First-principles data

| crystal | space group | system | functional | remark | result | experiment |
|---|---|---|---|---|---|---|
| Al3AgSc3Ge2 | #189 | - | HSE06 | doubtful: it includes the strain energy of another functional's geometry | energy of formation -0.6 eV per atom | - |
| Pd3Sr2P3 | #71 | Ca(Sr) (next to 6 P and 8 Pd), 12.5% Ca-doped | optPBE-vdW | - | density of states within about 0.4 eV of the Fermi level 0.387 states/eV per atom | - |
| SnGeSiO6 | P312 | - | r²SCAN | - | energy of formation -2.2 eV per atom | - |
| BaSe3 | #63 | (001) facet, 8.8 Å slab | r2SCAN+D4 | - | electron affinity 3.7 eV | - |
| ordered Ga0.375Al0.625As | #6 | Si(Al) (site 2 of 5), site fraction 1/10 | LDA | - | theoretical widest gap near the Fermi level 0.960 eV; theoretical gap between filled and empty levels 0.000 eV | - |
| Cd4ZnSe2Te3 | #8 | - | HSE06 | - | lattice constant a 23.30 Å; lattice constant b 4.446 Å; lattice constant c 6.263 Å; density 5.605 g/cm³; mean distance to the nearest neighbour 2.665 Å; β of the conventional cell 105.4 ° | - |
| Ga3BNAs3 | #8 | (010) facet, 3.7 Å slab | r²SCAN | - | ionization potential 5.5 eV | - |
| NaCl | - | (001) facet, 11.2 Å slab | r²SCAN | - | surface energy 0.2 J/m² | surface energy = 0.3 J/m² ((001) face, extrapolated to 0 K, cleavage or contact angle) |